Calculated properties

r²SCAN on HSE06 geometries gives a gallium–nitrogen divacancy (V<sub>Ga</sub>–V<sub>N</sub>) in wurtzite gallium(III) nitride in P6<sub>3</sub>mc, hexagonal (charge +2, spin 1, about Cs symmetry, nucleus: Ga with 4 N at 1.93 to 1.94 Å, 1.93 Å from the atom with the most spin, mean of 2 alike) (remark: the isotropic part lacks core polarization; in a test radical the isotropic part was over 25% off the all-electron value) a ⁶⁹Ga isotropic hyperfine coupling of -50.7 MHz and a ⁶⁹Ga anisotropic hyperfine parameter b (A∥ = a + 2b) of 2.04 MHz.